Computed values

Hf$_{2}$CAs (No. 160) by mBEEF => atomic volume 15.4 Å3/atom
BaPd$_{2}$ (No. 191) by HSE06 (remark: without LO-TO splitting) => highest-frequency Γ mode without LO–TO splitting 186 cm-1
Ca2AuN (R3m) by r2SCAN => formation energy per atom -0.91 eV per atom
Li$_{2}$InAlSe$_{3}$S (No. 8) by HSE06 => atomic volume 23.5 Å3/atom